Simulation summary

Crystal, Space group, System, Method, Wavenumber of the lowest-lying optical phonon at the Brillouin zone centre (negative if imaginary) [cm^-1]
YbMg2Bi2, P-3m1, -1.2% biaxial strain in the (0001) plane, PBE, 55.64
ordered AlAs₀.₂₅Sb₀.₇₅, "Amm2, No. 38", -, PBE+D3(BJ), 49.93
ordered Al₀.₇₅Ga₀.₂₅N, "Pm3̄m, No. 221", at 6 GPa, PET-OMat-S (machine-learned potential), 214.3
PbCdCl4, P4/mmm, -, LDA, -72.70
AgAuCd₂, "Fm3̄m, No. 225", on the lattice of AuAgZn2, PBEsol, 144.4
AgLiCl2, R-3m, -, PBEsol, 82.06
K₂NbO₆Ta, "Pm, No. 6", -0.75% biaxial strain in the (001) plane, PBEsol, 17.00
Hg₂S₃SeZn₂, "P3m1, No. 156", -, MACE-MPA-0 (machine-learned potential), 23.55